Calculated properties

formula  symmetry  theory  result
SrCoPuO₅  C2/c  r²SCAN+U  Co 3d electron count per atom (filled states) 7.1; barycentre of the filled part of the Co 3d band referenced to the valence band edge E_v -2.80 eV; Pu 6d electron count per atom (filled states) 1.6; barycentre of the filled part of the Pu 6d band referenced to the valence band edge E_v -3.88 eV; Pu 5f electron count per atom (filled states) 4.7; barycentre of the filled part of the Pu 5f band referenced to the valence band edge E_v -2.08 eV
SrYAuTe₃  Cmcm  r²SCAN+rVV10  Y 4d electron count per atom (filled states) 1.9; Au 5d electron count per atom (filled states) 9.8; barycentre of the filled part of the Au 5d band referenced to the valence band edge E_v -4.41 eV; Te 5s electron count per atom (filled states) 1.8; barycentre of the filled part of the Te 5s band referenced to the valence band edge E_v -11.34 eV; Te 5p electron count per atom (filled states) 4.8
FeHPO4  Pnma  r²SCAN+U  Fe 3d electron count per atom (filled states) 6.2; barycentre of the filled part of the Fe 3d band referenced to the valence band edge E_v -3.07 eV; H 1s electron count per atom (filled states) 0.4; barycentre of the filled part of the H 1s band referenced to the valence band edge E_v -8.86 eV; P 3p electron count per atom (filled states) 1.1; barycentre of the filled part of the P 3p band referenced to the valence band edge E_v -6.61 eV
Ti₂AuSn  I4/mmm  DFT (r2SCAN)  Ti 3d electron count per atom (filled states) 3.0; occupied Ti 3d band center relative to the Fermi level -1.76 eV; Au 5d electron count per atom (filled states) 9.5; occupied Au 5d band center relative to the Fermi level -5.42 eV; Sn 5s electron count per atom (filled states) 1.4; occupied Sn 5s band center relative to the Fermi level -8.34 eV
Mg₂PdZn₅  I4/mmm  DFT (r2SCAN)  Pd 4d electron count per atom (filled states) 9.6; occupied Pd 4d band center relative to the Fermi level -3.49 eV; Zn 3d electron count per atom (filled states) 10; occupied Zn 3d band center relative to the Fermi level -7.81 eV
SrCaAg  C2/m  DFT (r2SCAN)  Ag 4d electron count per atom (filled states) 9.9; occupied Ag 4d band center relative to the Fermi level -4.96 eV
CeY₂Pb₇  Cmmm  DFT (r2SCAN)  Pb 6s electron count per atom (filled states) 1.6; occupied Pb 6s band center relative to the Fermi level -8.53 eV; Pb 6p electron count per atom (filled states) 2.5; occupied Pb 6p band center relative to the Fermi level -2.39 eV
NH₄YbP₂O₇  P2₁/c  DFT (r2SCAN)  Yb 4f electron count per atom (filled states) 13; barycentre of the filled part of the Yb 4f band referenced to the valence band edge E_v -1.25 eV; P 3p electron count per atom (filled states) 1.1; barycentre of the filled part of the P 3p band referenced to the valence band edge E_v -5.36 eV; O 2p electron count per atom (filled states) 5.0; barycentre of the filled part of the O 2p band referenced to the valence band edge E_v -2.97 eV